[DFT-r2SCAN] c-boron phosphide, point defect La_B: r_min(La–P), charge state q = +1 = 2.49 Å, lanthanum displacement from the lattice site in the +1 charge state = 0.80 Å, r_min(La–P), charge state q = 0 = 2.55 Å, lanthanum displacement from the lattice site in the 0 charge state = 0.79 Å